Simulation summary

Rh_6 cluster on a 1T-SnS2 monolayer, lowest heaped or upright form | r²SCAN+rVV10 | closest Rh···Rh contact within the cluster 2.42 Å | distance to the nearest surface S atom 2.14 Å | net Bader charge of the cluster 0.72 e | m_s of the cluster (Hirshfeld, net) 0.1 μB | E_adh (vs. isolated cluster at its as-adsorbed geometry, positive if bound) 11.96 eV
rhodium cluster (2 atoms) on SiO2 (α-cristobalite, (101) surface, 4.9 Si-CH3 per nm²), lowest flat-lying form | r²SCAN+rVV10 | closest Rh···Rh contact within the cluster 2.43 Å | distance to the nearest surface H atom 1.72 Å | net Bader charge of the cluster 0.12 e | m_s of the cluster (Hirshfeld, net) 1.9 μB | E_adh (vs. isolated cluster at its as-adsorbed geometry, positive if bound) 1.56 eV
Rh_2 cluster on W(110) with a 1/2 ML (2×1) O overlayer in threefold hollows, lowest form found, including any reaction with the surface | r²SCAN+rVV10 (remark: it reacts with the surface, and a lower structure may well be missing) | closest Rh···Rh contact within the cluster 2.65 Å | distance to the nearest surface O atom 2.51 Å | net Bader charge of the cluster -0.66 e | m_s of the cluster (Hirshfeld, net) 0.0 μB | E_adh (vs. isolated cluster at its as-adsorbed geometry, positive if bound) 8.32 eV
a 5-atom Rh cluster on TiN(111), with a full layer of O in the places of the next N, lowest flat-lying form | r²SCAN+rVV10 (remark: an idealized termination) | closest Rh···Rh contact within the cluster 2.37 Å | distance to the nearest surface O atom 2.04 Å | net Bader charge of the cluster 1.39 e | m_s of the cluster (Hirshfeld, net) 6.4 μB | E_adh (vs. isolated cluster at its as-adsorbed geometry, positive if bound) 4.16 eV